Simulation summary

We ran transition-state theory on optB88-vdW//r2SCAN+rVV10 (no better than guessing on published processes) on the initial uptake of MoCl5 after the inhibitor acetylacetone (enol) (100 Pa; a full layer wherever it stays) on bare TiN(100) vs. amorphous SiO2 (4.1 OH nm⁻²) (precursor partial pressure 10 Pa) (remark: r2SCAN+rVV10 missed its lab check on sticking probabilities; first steps on ideal surfaces, not a film's selectivity; one patch of a glass that a learned potential made; the slab has a lower form; this approach missed its lab check on selectivity; uptake on SiO2 may be too low; uptake on TiN(100) may be too high) and found that its log₁₀ of the uptake selectivity ratio, TiN(100) over SiO2, at 250 °C is 0.0.